Relaxed structures from a DFT study of interstitial Ag in MgZn7Se8 (F-43m)

They can include metastable forms and reference structures, such as a clean host or a free molecule. Learned potentials proposed many of the starting structures, and made any amorphous part.

A periodic cell (AgMg4Se32Zn28, charge +1), relaxed in r2SCAN with forces of up to 0.11 eV/Å left:
65
Lattice="0 11.4043 0 -11.4043 0 0 0 0 11.4043" pbc="T T T"
Se -4.222 1.377 1.37
Se -9.951 1.456 1.45
Se -7.155 4.246 1.419
Se -1.425 4.278 1.418
Se -10.019 7.173 1.378
Se -4.236 7.171 1.448
Se -1.451 9.95 1.445
Se -7.127 9.979 1.418
Zn -5.605 2.752 2.745
Zn -0.024 2.824 2.826
Zn -2.834 5.729 2.823
Zn -8.646 5.785 2.76
Zn -5.68 8.57 2.827
Zn -8.584 11.381 2.821
Zn -0.021 8.571 2.859
Zn -2.829 11.378 2.859
Se -7.171 1.421 4.237
Se -9.976 4.231 4.24
Se -1.455 7.162 4.24
Se -4.242 9.948 4.239
Se -1.429 1.424 4.273
Ag -7.102 4.257 4.304
Se -4.237 4.283 4.265
Se -7.123 7.163 4.268
Se -9.981 9.976 4.272
Zn -2.84 2.832 5.723
Mg -0.005 5.72 5.711
Zn -8.572 8.567 5.721
Zn -2.832 8.572 5.682
Mg -5.683 11.398 5.712
Zn -0.027 11.378 5.688
Zn -8.662 2.74 5.802
Zn -5.608 5.807 5.807
Se -1.429 9.976 7.131
Se -10.036 1.367 7.184
Se -4.24 1.456 7.162
Se -1.453 4.248 7.153
Se -7.135 4.272 7.163
Se -9.951 7.167 7.161
Se -4.221 7.183 7.176
Se -7.156 9.951 7.154
Zn -5.681 2.828 8.568
Zn -0.027 2.866 8.573
Zn -8.581 5.726 8.568
Zn -2.828 5.686 8.571
Zn -5.719 8.576 8.571
Zn -0.003 8.554 8.554
Zn -8.541 11.374 8.575
Zn -2.851 11.402 8.553
Se -1.462 1.454 9.942
Se -4.242 4.245 9.942
Se -7.16 7.162 9.941
Se -9.951 9.94 9.946
Se -7.129 1.424 9.973
Se -9.98 4.276 9.974
Se -1.425 7.135 9.974
Se -4.27 9.979 9.972
Mg 0.001 0.002 11.393
Zn -8.574 2.83 11.387
Zn -2.832 2.865 11.378
Mg -5.681 5.724 11.387
Zn -0.019 5.692 11.382
Zn -8.541 8.567 11.382
Zn -2.847 8.558 11.4
Zn -5.716 11.382 11.379

A periodic cell (AgMg4Se32Zn28, charge -1), relaxed in r2SCAN:
65
Lattice="0 11.4043 0 -11.4043 0 0 0 0 11.4043" pbc="T T T"
Zn -5.721 0.022 0.03
Mg -0.015 0.007 0.013
Zn -8.56 2.841 0.027
Zn -2.879 2.854 0.027
Mg -5.697 5.695 0.021
Zn -0.027 5.709 0.025
Zn -2.837 8.56 0.031
Zn -8.598 8.577 0.053
Se -4.282 1.423 1.44
Se -1.434 4.269 1.432
Se -10.024 7.135 1.43
Se -7.148 10.012 1.425
Se -9.977 1.476 1.47
Se -7.165 4.229 1.452
Se -4.239 7.171 1.458
Se -1.478 9.972 1.476
Zn -8.56 0.031 2.831
Zn -5.724 2.835 2.832
Zn -8.586 5.689 2.792
Zn -2.835 5.722 2.831
Zn -5.716 8.578 2.817
Zn -0.031 8.56 2.833
Zn -2.876 0.007 2.873
Zn -0.029 2.854 2.877
Se -7.171 1.46 4.231
Se -9.948 4.242 4.241
Se -4.229 4.231 4.228
Se -7.157 7.122 4.155
Se -1.46 7.17 4.233
Se -10.028 10.031 4.238
Se -1.442 1.422 4.279
Se -4.258 9.938 4.256
Zn -5.615 5.609 5.609
Zn -8.639 8.642 5.619
Mg -5.707 0.024 5.704
Zn -0.032 0.023 5.718
Zn -8.588 2.806 5.7
Zn -2.835 2.833 5.724
Mg -0.024 5.695 5.695
Zn -2.816 8.578 5.711
Se -10.022 1.431 7.136
Se -7.135 4.176 7.134
Ag -7.065 7.133 7.066
Se -1.426 10.013 7.145
Se -4.235 1.459 7.171
Se -1.456 4.23 7.163
Se -4.156 7.122 7.151
Se -10.036 7.188 7.178
Se -7.195 10.044 7.194
Zn -2.832 0.031 8.559
Zn -8.584 0.067 8.582
Zn -5.703 2.805 8.588
Zn -0.028 2.842 8.555
Zn -8.616 5.648 8.618
Zn -2.795 5.691 8.583
Zn -5.616 8.643 8.634
Zn -0.055 8.578 8.595
Se -4.243 4.243 9.946
Se -7.139 1.43 10.022
Se -1.472 1.477 9.975
Se -10.013 4.256 10.011
Se -1.432 7.136 10.023
Se -7.178 7.191 10.036
Se -9.958 9.964 9.956
Se -4.24 10.032 10.028

A periodic cell (AgMg4Se32Zn28, charge -1, net moment 2 μB), relaxed in r2SCAN:
65
Lattice="0 11.4043 0 -11.4043 0 0 0 0 11.4043" pbc="T T T"
Zn -5.716 0.023 0.025
Mg -0.018 0.011 0.016
Zn -8.559 2.872 0.003
Zn -2.873 2.856 0.024
Mg -5.703 5.699 0.034
Zn -0.014 5.721 0.012
Zn -2.836 8.566 0.029
Zn -8.589 8.582 0.077
Se -4.281 1.423 1.437
Se -1.427 4.275 1.425
Se -10.013 7.123 1.449
Se -7.139 10.013 1.441
Se -9.969 1.488 1.457
Se -7.174 4.235 1.466
Se -4.237 7.17 1.464
Se -1.479 9.971 1.477
Zn -8.56 0.036 2.822
Zn -5.718 2.838 2.829
Zn -8.589 5.675 2.835
Zn -2.83 5.721 2.826
Zn -5.705 8.576 2.819
Zn -0.028 8.566 2.833
Zn -2.877 0.006 2.874
Zn -0.026 2.856 2.87
Se -7.169 1.449 4.224
Se -4.224 4.226 4.223
Se -7.14 7.128 4.193
Se -1.465 7.169 4.231
Se -10.034 10.038 4.229
Se -1.438 1.423 4.278
Se -9.962 4.23 4.263
Se -4.258 9.935 4.256
Zn -5.608 5.598 5.607
Zn -8.652 8.65 5.615
Mg -5.705 0.019 5.703
Zn -0.026 0.023 5.714
Zn -8.579 2.788 5.696
Zn -2.83 2.835 5.718
Mg -0.037 5.7 5.701
Zn -2.819 8.575 5.7
Se -10.015 1.418 7.15
Se -7.107 4.139 7.105
Ag -7.079 7.121 7.079
Se -4.192 7.129 7.137
Se -1.443 10.013 7.137
Se -4.227 1.448 7.168
Se -1.469 4.236 7.171
Se -10.069 7.219 7.161
Se -7.183 10.012 7.182
Zn -8.593 0.021 8.592
Zn -2.823 0.036 8.558
Zn -5.7 2.788 8.578
Zn -0.006 2.871 8.554
Zn -8.585 5.683 8.583
Zn -2.836 5.675 8.589
Zn -0.079 8.582 8.588
Zn -5.615 8.65 8.65
Se -7.152 1.418 10.015
Se -1.459 1.49 9.967
Se -4.266 4.23 9.959
Se -9.991 4.294 9.987
Se -1.451 7.124 10.013
Se -9.974 9.941 9.973
Se -4.23 10.039 10.032
Se -7.163 7.22 10.067

A periodic cell (AgMg4Se32Zn28, net moment 1 μB), relaxed in r2SCAN:
65
Lattice="0 11.4043 0 -11.4043 0 0 0 0 11.4043" pbc="T T T"
Mg -5.703 5.707 0.009
Zn -8.517 8.514 0.001
Se -9.914 1.448 1.442
Se -4.371 1.436 1.422
Ag -1.422 1.427 1.423
Se -1.431 4.366 1.43
Se -9.963 7.138 1.422
Se -1.438 9.912 1.435
Se -7.141 9.964 1.429
Se -7.17 4.252 1.45
Se -4.25 7.175 1.455
Zn -8.53 5.73 2.827
Zn -5.732 8.53 2.84
Zn -5.746 2.879 2.876
Zn -2.881 5.74 2.879
Zn -11.376 8.546 2.865
Zn -2.939 11.343 2.931
Zn -8.555 11.375 2.87
Zn -11.345 2.938 2.953
Se -7.176 1.454 4.248
Se -1.456 7.175 4.248
Se -9.891 4.28 4.274
Se -4.284 4.284 4.284
Se -7.125 7.122 4.278
Se -4.272 9.898 4.272
Se -9.978 9.977 4.296
Se -1.426 1.433 4.369
Mg -5.702 0.015 5.701
Zn -8.542 2.828 5.732
Zn -2.877 2.877 5.745
Zn -5.712 5.701 5.709
Mg -0.01 5.709 5.702
Zn -8.544 8.545 5.699
Zn -2.84 8.529 5.731
Zn -11.392 11.381 5.749
Se -9.967 1.422 7.138
Se -7.125 4.27 7.125
Se -9.929 7.143 7.142
Se -4.28 7.121 7.122
Se -7.14 9.934 7.137
Se -1.431 9.963 7.141
Se -4.25 1.454 7.175
Se -1.452 4.252 7.168
Zn -8.512 0.004 8.511
Zn -5.732 2.828 8.542
Zn -11.376 2.873 8.543
Zn -8.545 5.693 8.542
Zn -2.829 5.73 8.527
Zn -5.701 8.544 8.54
Zn -0.002 8.514 8.517
Zn -2.871 11.376 8.554
Se -1.441 1.448 9.911
Se -4.275 4.28 9.89
Se -7.144 7.142 9.927
Se -9.856 9.862 9.856
Se -7.14 1.422 9.967
Se -9.977 4.298 9.975
Se -1.424 7.138 9.961
Se -4.297 9.975 9.976
Zn -2.95 2.937 11.341
Mg -11.275 11.279 11.273
Zn -8.547 2.872 11.376
Zn -11.389 5.743 11.387
Zn -2.867 8.544 11.375
Zn -5.749 11.381 11.389

A periodic cell (AgMg4Se32Zn28, charge +1), relaxed in r2SCAN:
65
Lattice="0 11.4043 0 -11.4043 0 0 0 0 11.4043" pbc="T T T"
Zn -5.705 0.001 0.017
Zn -0.006 5.704 0.011
Se -4.264 1.433 1.412
Se -7.225 4.178 1.368
Se -1.428 4.269 1.412
Se -9.983 7.146 1.408
Se -4.18 7.242 1.37
Se -7.143 9.983 1.413
Se -9.96 1.456 1.471
Se -1.449 9.961 1.46
Zn -8.547 0.004 2.849
Zn -8.615 5.702 2.828
Zn -2.798 5.7 2.846
Zn -0.009 8.548 2.845
Zn -2.868 11.4 2.844
Zn -5.692 2.795 2.856
Zn -0.009 2.867 2.856
Ag -5.677 5.68 2.858
Zn -5.726 8.607 2.855
Se -7.172 1.466 4.246
Se -9.942 4.239 4.242
Se -1.465 7.175 4.243
Se -4.24 9.944 4.241
Se -1.408 1.403 4.263
Se -9.989 9.991 4.259
Se -4.183 4.187 4.383
Se -7.213 7.196 4.364
Mg -5.697 0.008 5.687
Zn -8.578 2.834 5.715
Mg 0 5.706 5.685
Zn -2.842 8.572 5.711
Zn -11.398 11.395 5.708
Zn -2.728 2.722 5.824
Zn -5.7 5.694 5.791
Zn -8.666 8.661 5.812
Se -9.987 1.42 7.132
Se -7.146 4.261 7.134
Se -4.263 7.147 7.131
Se -1.42 9.987 7.128
Se -4.246 1.435 7.185
Se -1.433 4.25 7.172
Se -9.967 7.156 7.174
Se -7.153 9.971 7.163
Zn -8.562 0 8.548
Zn -2.859 5.695 8.542
Zn -5.712 8.557 8.542
Zn -11.398 2.845 8.56
Zn -5.702 2.857 8.553
Zn -8.554 5.705 8.55
Zn -0.007 8.564 8.552
Zn -2.84 11.389 8.566
Se -1.449 1.454 9.934
Se -4.227 4.231 9.929
Se -7.18 7.185 9.925
Se -9.954 9.957 9.93
Se -7.116 1.411 9.962
Se -9.988 4.291 9.969
Se -1.413 7.117 9.957
Se -4.291 9.991 9.968
Zn -8.657 2.742 11.294
Mg -5.704 5.711 11.314
Zn -2.747 8.653 11.292
Mg -11.401 0.005 11.397
Zn -2.838 2.837 11.38
Zn -8.574 8.572 11.382

A periodic cell (AgMg4Se32Zn28, charge +1), relaxed in r2SCAN:
65
Lattice="0 11.4043 0 -11.4043 0 0 0 0 11.4043" pbc="T T T"
Zn -8.604 8.588 0.001
Mg -0.007 11.398 0.013
Se -4.297 1.369 1.436
Se -7.186 4.255 1.444
Se -1.384 4.272 1.424
Se -9.991 7.136 1.417
Se -4.264 7.16 1.443
Se -1.485 9.936 1.445
Se -7.147 9.966 1.428
Se -9.952 1.457 1.461
Ag -4.269 4.276 1.457
Zn -11.399 8.582 2.825
Zn -8.592 11.372 2.841
Zn -11.4 2.814 2.885
Zn -8.586 5.723 2.866
Zn -5.74 8.537 2.865
Zn -2.846 11.365 2.882
Zn -5.82 2.751 2.957
Zn -2.75 5.792 2.96
Se -9.952 4.237 4.242
Se -4.264 9.924 4.24
Se -7.238 1.41 4.292
Se -1.445 1.415 4.283
Se -4.289 4.268 4.335
Se -7.154 7.129 4.287
Se -1.422 7.224 4.287
Se -10.005 9.983 4.278
Zn -2.845 2.815 5.74
Zn -8.593 2.859 5.736
Zn -5.747 5.721 5.731
Mg -0.001 5.689 5.708
Zn -8.587 8.562 5.705
Zn -2.886 8.567 5.729
Mg -5.699 11.394 5.707
Zn -0.029 11.394 5.713
Se -10.008 1.424 7.126
Se -7.146 4.274 7.139
Se -4.301 7.136 7.13
Se -9.979 7.173 7.149
Se -7.188 9.963 7.14
Se -1.452 9.98 7.127
Se -4.263 1.456 7.177
Se -1.484 4.256 7.164
Zn -0.002 2.877 8.528
Zn -8.603 5.7 8.518
Zn -2.862 5.729 8.544
Zn -5.722 8.59 8.516
Zn -0.029 8.559 8.544
Zn -8.587 11.395 8.542
Zn -2.884 11.377 8.542
Zn -5.744 2.823 8.558
Se -1.429 1.419 9.888
Se -4.272 4.254 9.937
Se -7.261 7.248 9.857
Se -9.983 9.956 9.932
Se -7.154 1.409 9.975
Se -9.99 4.283 9.97
Se -1.439 7.133 9.968
Se -4.301 9.975 9.971
Zn -2.789 2.738 11.309
Mg -5.849 5.832 11.269
Zn -8.584 2.83 11.382
Zn -11.401 5.73 11.375
Zn -2.864 8.555 11.373
Zn -5.747 11.372 11.387

A periodic cell (AgMg4Se32Zn28, charge +1), relaxed in r2SCAN:
65
Lattice="0 11.4043 0 -11.4043 0 0 0 0 11.4043" pbc="T T T"
Zn -5.735 0.001 0.015
Mg -0.023 0.011 0.02
Zn -8.577 2.847 0.021
Mg -5.718 5.711 0.025
Zn -2.885 8.569 0.02
Se -1.55 4.175 1.347
Se -9.901 7.237 1.348
Se -4.326 1.41 1.457
Se -9.962 1.462 1.477
Se -7.182 4.245 1.467
Se -4.268 7.18 1.476
Se -7.139 9.999 1.454
Se -1.488 9.959 1.472
Ag -0.041 5.717 2.788
Zn -8.584 0.006 2.877
Zn -0.041 2.788 2.869
Zn -5.732 2.869 2.87
Zn -8.509 5.717 2.874
Zn -2.942 5.697 2.873
Zn -5.736 8.546 2.875
Zn -0.019 8.624 2.878
Zn -2.879 11.402 2.876
Se -7.181 1.467 4.249
Se -1.466 1.422 4.305
Se -9.92 4.197 4.325
Se -4.309 4.274 4.31
Se -7.148 7.146 4.316
Se -1.546 7.221 4.337
Se -9.992 9.996 4.308
Se -4.285 9.958 4.25
Mg -5.729 0.015 5.713
Zn -0.035 0.001 5.721
Zn -2.886 2.848 5.737
Zn -5.734 5.703 5.727
Zn -8.57 8.577 5.739
Zn -8.502 2.764 5.813
Mg -0.021 5.717 5.8
Zn -2.982 8.654 5.818
Se -10.02 1.424 7.152
Se -4.269 1.456 7.182
Se -1.5 4.243 7.191
Se -7.153 4.287 7.154
Se -4.313 7.128 7.155
Se -9.95 7.187 7.199
Se -7.18 9.968 7.181
Se -1.447 9.989 7.156
Zn -8.578 0.018 8.567
Zn -5.74 2.839 8.561
Zn -0.036 2.861 8.57
Zn -8.585 5.706 8.581
Zn -2.885 5.701 8.577
Zn -5.728 8.572 8.565
Zn -0.03 8.553 8.579
Zn -2.886 11.397 8.572
Se -1.481 1.447 9.942
Se -4.298 4.248 9.939
Se -7.159 7.16 9.941
Se -9.977 9.974 9.94
Se -7.155 1.432 9.997
Se -9.996 4.267 9.988
Se -1.467 7.142 9.989
Se -4.305 9.985 9.996
Zn -3.019 2.72 11.297
Zn -0.032 5.699 11.343
Zn -8.456 8.678 11.296

A periodic cell (AgMg4Se32Zn28, net moment 1 μB), relaxed in r2SCAN with forces of up to 0.14 eV/Å left:
65
Lattice="0 11.4043 0 -11.4043 0 0 0 0 11.4043" pbc="T T T"
Zn -5.739 0.005 0.037
Zn -2.89 2.859 0.02
Zn -2.84 8.523 0.041
Zn -8.595 8.564 0.027
Se -4.307 1.442 1.429
Se -9.994 1.468 1.422
Se -7.205 4.265 1.41
Se -1.451 4.276 1.415
Se -10.01 7.122 1.415
Se -7.164 9.972 1.434
Se -4.263 7.142 1.462
Se -1.474 9.959 1.454
Zn -2.873 0.021 2.832
Zn -0.035 2.848 2.829
Zn -5.736 2.897 2.792
Zn -8.585 5.7 2.828
Zn -2.891 5.671 2.844
Zn -5.738 8.53 2.835
Zn -0.009 8.576 2.814
Zn -8.639 11.389 2.804
Se -7.293 1.559 4.128
Se -10 4.266 4.211
Se -1.461 7.145 4.194
Se -9.995 9.963 4.247
Se -4.291 9.969 4.202
Se -1.433 1.416 4.268
Se -4.302 4.255 4.256
Se -7.148 7.109 4.265
Mg -5.873 0.139 5.543
Zn -8.635 2.894 5.692
Zn -2.856 2.854 5.678
Zn -5.738 5.653 5.687
Mg -0.03 5.709 5.696
Zn -8.585 8.529 5.672
Zn -2.805 8.489 5.659
Zn -11.381 11.401 5.675
Se -9.996 1.439 7.109
Se -4.284 1.486 7.126
Se -1.467 4.234 7.142
Se -7.166 4.257 7.122
Se -4.285 7.029 7.122
Se -9.953 7.139 7.148
Se -7.233 9.98 7.109
Ag -4.367 10.026 7.127
Se -1.345 9.966 7.129
Zn -8.599 0.013 8.542
Zn -11.394 2.866 8.515
Zn -8.591 5.67 8.535
Zn -2.776 0.035 8.627
Zn -5.733 2.856 8.561
Zn -2.836 5.656 8.57
Zn -11.372 8.522 8.57
Zn -5.762 8.457 8.628
Se -4.262 4.233 9.948
Se -9.954 9.945 9.95
Se -7.146 1.411 9.967
Se -1.447 1.51 9.958
Se -10.003 4.269 9.97
Se -7.23 7.134 9.966
Se -1.432 7.123 9.975
Se -4.282 9.97 10.074
Zn -8.581 2.841 11.377
Mg -5.709 5.7 11.394
Zn -0.026 5.684 11.398
Mg -0.025 11.392 11.385

A periodic cell (AgMg4Se32Zn28, net moment 1 μB), relaxed in r2SCAN with forces of up to 0.15 eV/Å left:
65
Lattice="0 11.4043 0 -11.4043 0 0 0 0 11.4043" pbc="T T T"
Se -9.948 1.428 1.439
Se -4.252 1.39 1.416
Se -7.134 4.155 1.432
Se -1.433 4.222 1.412
Se -10.074 7.088 1.416
Se -4.199 7.122 1.43
Se -1.45 9.92 1.44
Se -7.125 10.034 1.411
Ag -7.211 7.068 1.485
Zn -5.672 2.798 2.847
Zn -0.035 2.775 2.818
Zn -2.824 5.666 2.846
Zn -2.83 11.375 2.817
Zn -8.564 0.005 2.86
Zn -0.03 8.545 2.869
Zn -5.636 8.595 2.908
Zn -8.647 5.538 2.954
Se -7.143 1.429 4.243
Se -1.458 7.134 4.248
Se -1.424 1.377 4.266
Se -9.996 4.131 4.292
Se -4.262 4.243 4.258
Se -4.197 9.942 4.261
Se -9.966 9.953 4.264
Se -7.119 7.092 4.37
Zn -8.521 2.776 5.733
Zn -2.839 2.819 5.676
Zn -5.67 5.64 5.734
Mg -0.001 5.686 5.703
Zn -8.571 8.543 5.733
Zn -2.838 8.507 5.724
Zn -11.398 11.365 5.685
Mg -5.702 11.379 5.693
Se -9.974 1.378 7.116
Se -4.219 1.416 7.127
Se -7.114 4.223 7.131
Se -1.437 4.195 7.133
Se -4.257 7.091 7.129
Se -1.416 9.944 7.113
Se -9.947 7.128 7.159
Se -7.144 9.922 7.152
Zn -11.385 2.818 8.532
Zn -5.693 2.771 8.518
Zn -8.542 5.662 8.531
Zn -2.814 5.665 8.507
Zn -5.673 8.539 8.527
Zn -0.025 8.499 8.53
Zn -8.525 11.38 8.525
Zn -2.836 11.373 8.529
Se -1.433 1.418 9.914
Se -4.171 4.139 9.866
Se -7.132 7.123 9.898
Se -9.974 9.945 9.887
Se -7.12 1.387 9.951
Se -9.96 4.24 9.963
Se -1.429 7.086 9.953
Se -4.256 9.961 9.958
Mg -5.596 5.578 11.299
Zn -8.629 8.595 11.321
Zn -8.546 2.795 11.375
Zn -2.82 2.772 11.39
Zn -0.033 5.636 11.371
Zn -2.825 8.535 11.374
Mg -11.4 11.383 11.399
Zn -5.675 11.4 11.376

A periodic cell (AgMg4Se32Zn28, charge +1), relaxed in r2SCAN:
65
Lattice="0 11.4043 0 -11.4043 0 0 0 0 11.4043" pbc="T T T"
Mg -5.703 5.712 0.01
Zn -8.517 8.515 0
Se -4.33 1.427 1.432
Ag -1.428 1.427 1.429
Se -9.942 1.454 1.441
Se -7.167 4.244 1.448
Se -1.428 4.335 1.426
Se -9.976 7.141 1.42
Se -1.444 9.941 1.442
Se -7.141 9.976 1.426
Se -4.239 7.174 1.456
Zn -8.535 5.727 2.825
Zn -5.734 8.529 2.834
Zn -5.738 2.877 2.879
Zn -2.884 5.728 2.882
Zn -11.378 8.556 2.874
Zn -8.568 11.376 2.869
Zn -11.323 2.955 2.959
Zn -2.955 11.307 2.955
Se -7.177 1.454 4.235
Se -1.457 7.174 4.236
Se -1.432 1.428 4.329
Se -9.883 4.288 4.283
Se -4.287 4.282 4.285
Se -7.127 7.121 4.271
Se -4.29 9.881 4.289
Se -9.974 9.974 4.298
Mg -5.706 0.021 5.704
Zn -8.536 2.828 5.729
Zn -2.881 2.877 5.736
Zn -5.714 5.705 5.711
Mg -0.011 5.713 5.702
Zn -8.539 8.538 5.707
Zn -2.836 8.528 5.732
Zn -11.389 11.377 5.737
Se -9.976 1.423 7.136
Se -7.123 4.269 7.121
Se -9.934 7.145 7.143
Se -4.273 7.12 7.124
Se -7.141 9.94 7.138
Se -1.428 9.975 7.14
Se -4.237 1.454 7.175
Se -1.45 4.244 7.165
Zn -8.517 0 8.516
Zn -5.73 2.828 8.536
Zn -8.538 5.703 8.536
Zn -2.828 5.727 8.532
Zn -5.71 8.538 8.535
Zn -0.001 8.516 8.518
Zn -11.376 2.876 8.553
Zn -2.871 11.377 8.566
Se -1.441 1.454 9.939
Se -4.284 4.288 9.882
Se -7.144 7.144 9.931
Se -9.853 9.856 9.852
Se -7.138 1.424 9.975
Se -9.97 4.301 9.969
Se -1.422 7.141 9.973
Se -4.3 9.973 9.971
Zn -2.959 2.954 11.321
Mg -11.263 11.271 11.262
Zn -8.556 2.875 11.376
Zn -11.383 5.731 11.381
Zn -2.876 8.555 11.376
Zn -5.737 11.378 11.386

A periodic cell (AgMg8Se64Zn56, charge +1), relaxed in r2SCAN:
129
Lattice="-11.4043 0 11.4043 0 11.4043 11.4043 -11.4043 11.4043 0" pbc="T T T"
Mg -5.705 5.696 0.008
Zn -0.03 2.821 2.821
Zn -8.584 11.374 2.821
Zn -5.705 2.852 2.853
Zn -8.553 5.701 2.852
Zn -2.859 5.702 2.855
Zn -5.703 8.545 2.854
Se -4.277 4.273 4.277
Se -7.128 7.125 4.277
Se -9.979 9.967 4.273
Se -12.838 12.827 4.274
Mg -5.704 0.004 5.701
Zn -8.552 2.852 5.701
Zn -2.859 2.853 5.702
Mg -11.397 5.696 5.7
Zn -5.703 5.701 5.702
Mg -0.019 5.717 5.723
Zn -8.551 8.546 5.702
Zn -14.227 8.58 5.677
Zn -2.852 8.55 5.708
Zn -11.429 11.378 5.676
Mg -5.681 11.38 5.724
Zn -8.666 14.145 5.805
Se -7.128 4.273 7.128
Se -4.277 7.125 7.128
Se -12.829 9.976 7.136
Se -9.944 7.157 7.159
Se -7.16 9.937 7.161
Se -10.035 12.77 7.186
Se -15.65 12.862 7.159
Se -12.868 15.646 7.161
Zn -5.703 2.853 8.546
Zn -8.551 5.702 8.546
Zn -11.398 8.547 8.549
Zn -14.26 11.411 8.55
Zn -14.229 5.675 8.58
Zn -2.852 5.707 8.552
Zn -17.133 8.58 8.582
Zn -5.697 8.551 8.553
Zn -0.008 8.56 8.56
Zn -8.527 11.378 8.579
Zn -2.844 11.397 8.56
Zn -5.676 14.228 8.579
Zn -11.431 14.281 8.58
Zn -8.58 17.132 8.578
Se -7.158 7.156 9.943
Se -9.951 9.944 9.946
Se -12.861 12.854 9.948
Se -15.648 15.646 9.941
Se -9.978 4.271 9.972
Se -12.83 7.132 9.98
Se -15.674 9.976 9.981
Se -4.276 9.975 9.977
Se -18.535 12.828 9.973
Se -7.125 12.828 9.986
Se -9.977 15.681 9.985
Se -12.83 18.53 9.978
Zn -8.581 2.825 11.378
Zn -11.43 5.676 11.38
Mg -5.681 5.718 11.386
Zn -14.261 8.548 11.413
Zn -8.529 8.578 11.379
Zn -2.843 8.561 11.396
Zn -17.133 11.378 11.38
Mg -11.399 11.406 11.411
Zn -5.694 11.403 11.407
Mg -0.009 11.391 11.395
Zn -2.853 14.245 11.405
Zn -14.228 14.28 11.378
Zn -8.552 14.258 11.414
Zn -11.405 17.114 11.406
Zn -8.562 19.954 11.404
Se -12.839 4.27 12.831
Se -10.034 7.181 12.775
Se -18.537 9.967 12.831
Se -7.127 9.981 12.833
Se -15.623 12.77 12.774
Se -4.277 12.828 12.832
Se -18.571 15.643 12.831
Se -12.826 15.68 12.833
Se -9.978 18.529 12.832
Se -15.651 7.156 12.865
Se -12.864 9.944 12.859
Se -21.357 12.854 12.855
Se -9.944 12.864 12.866
Se -7.163 15.644 12.867
Se -15.643 18.568 12.858
Se -12.865 21.347 12.865
Zn -17.001 14.149 14.144
Zn -8.659 5.804 14.151
Zn -5.678 8.576 14.23
Zn -2.854 11.403 14.247
Zn -14.233 17.132 14.231
Zn -11.406 19.954 14.247
Zn -11.431 8.578 14.281
Zn -14.23 11.378 14.283
Zn -8.552 11.414 14.258
Zn -11.396 14.257 14.258
Se -15.648 9.937 15.65
Se -18.567 12.821 15.645
Se -7.16 12.862 15.649
Se -21.385 15.641 15.641
Se -9.942 15.645 15.647
Se -12.857 18.561 15.647
Se -15.648 21.352 15.646
Se -12.866 7.155 15.651
Se -9.977 9.981 15.683
Se -12.824 12.829 15.685
Ag -18.51 15.681 15.707
Se -15.645 15.678 15.684
Se -18.534 18.564 15.68
Zn -8.579 8.576 17.131
Zn -11.404 11.404 17.115
Zn -14.233 14.23 17.132
Zn -16.999 17.226 17.221
Se -12.831 9.975 18.533
Se -9.977 12.828 18.532
Se -15.644 12.856 18.569
Se -12.857 15.643 18.566
Se -18.531 15.676 18.571
Se -21.355 18.567 18.569
Se -15.619 18.591 18.595
Se -18.568 21.352 18.565
Zn -8.562 11.404 19.956
Zn -11.404 14.246 19.956
Se -21.348 21.346 21.348
Se -12.863 12.861 21.35
Se -15.648 15.642 21.357
Se -18.567 18.56 21.357

A periodic cell (AgMg4Se32Zn28, charge +1), relaxed in r2SCAN:
65
Lattice="0 11.4043 0 -11.4043 0 0 0 0 11.4043" pbc="T T T"
Zn -2.882 8.517 0.001
Zn -8.591 2.816 0.066
Zn -0.143 5.79 0.107
Zn -5.61 11.253 0.106
Se -4.288 1.402 1.428
Se -7.179 4.224 1.449
Se -1.471 4.239 1.426
Se -9.997 7.116 1.43
Se -7.163 9.932 1.428
Se -1.494 9.913 1.45
Se -9.989 1.415 1.463
Se -4.272 7.135 1.451
Zn -5.737 2.819 2.837
Zn -0.037 2.815 2.845
Zn -8.583 5.666 2.839
Zn -2.887 5.675 2.837
Zn -5.731 8.518 2.842
Zn -0.04 8.523 2.84
Zn -8.587 11.368 2.844
Zn -2.881 11.366 2.842
Se -7.183 1.42 4.218
Se -9.988 4.223 4.217
Se -4.291 4.239 4.246
Se -7.167 7.115 4.25
Se -1.498 7.136 4.22
Se -4.269 9.91 4.221
Se -1.469 1.4 4.257
Se -10.004 9.935 4.252
Zn -8.585 2.822 5.619
Zn -5.601 5.801 5.572
Zn -0.13 11.275 5.597
Zn -2.887 2.817 5.695
Mg -0.04 5.685 5.674
Zn -8.589 8.52 5.697
Zn -2.882 8.525 5.678
Mg -5.722 11.366 5.674
Se -7.06 4.347 7.005
Se -10.078 1.323 7.054
Se -4.266 1.415 7.14
Se -1.5 4.227 7.13
Se -9.988 7.139 7.142
Se -4.283 7.123 7.124
Se -7.178 9.905 7.133
Se -1.473 9.937 7.12
Zn -5.66 2.817 8.542
Zn -0.107 2.818 8.533
Ag -8.53 2.854 8.545
Zn -8.588 5.741 8.544
Zn -2.883 5.666 8.539
Zn -5.738 8.522 8.541
Zn -0.039 8.518 8.541
Zn -2.888 11.367 8.546
Zn -8.582 11.287 8.551
Se -1.502 1.417 9.939
Se -4.265 4.222 9.942
Se -7.185 7.142 9.94
Se -9.994 9.897 9.944
Se -10.101 4.321 10.048
Se -1.473 7.111 9.958
Se -4.289 9.926 9.96
Se -7.08 1.299 10.055
Zn -2.884 2.817 11.389
Mg -5.723 5.684 11.395
Zn -8.586 8.521 11.391
Mg -0.04 11.367 11.399
